Simulation summary

compound, symmetry, case, functional, result
WS2, -, "neutral S-on-W antisite in a sheet, 36-atom cell", PBE, electron affinity 4.79 eV
orthorhombic ThWB4, #65, -, PET-MAD-S 1.6 (machine-learned potential), volume 11.2 Å³ per atom